First-principles data

Cs2 Li1 Na1 Se2 in Ibam by r2SCAN+rVV10 → heat of formation -1.36 eV per atom
Br6 Ce1 K2 Rb1 in P21/c by r2SCAN+U → heat of formation -2.10 eV per atom
Cs3 Dy1 F6 in C2/m by r²SCAN → heat of formation -3.58 eV per atom
Au6 Ca1 Zn6 in Immm by r²SCAN → heat of formation -0.37 eV per atom
Cu1 Pd3 Pt4 in C2/m by r²SCAN → heat of formation -0.07 eV per atom
Mn1 Ta1 Zn1 in R-3m by r²SCAN → heat of formation -0.10 eV per atom
Cu1 La2 Se5 Ti1 in Cmc21 by r²SCAN → heat of formation -1.72 eV per atom
Zr5MoN6 in C2/m by r²SCAN → heat of formation -1.66 eV per atom
WRh2Cu in I4/mmm by r²SCAN → heat of formation -0.16 eV per atom
Cr1 Mo2 in Cmcm by r²SCAN → heat of formation 0.14 eV per atom
Ga3 N3 Y2 Zr4 in C2/c by r²SCAN → heat of formation -1.30 eV per atom
Cu1 Pa1 Se4 Tl1 in P21/m by r2SCAN+rVV10 → heat of formation -0.96 eV per atom
Ag1 Ce1 F5 in C2/c by r²SCAN → heat of formation -3.11 eV per atom
Br6 K2 Mn1 Sr1 in P21/c by r2SCAN+U+rVV10 → heat of formation -1.89 eV per atom
LaCoZn in C2/m by r²SCAN → heat of formation -0.17 eV per atom
Zr4Ga3 in P6/mmm by r²SCAN → heat of formation -0.59 eV per atom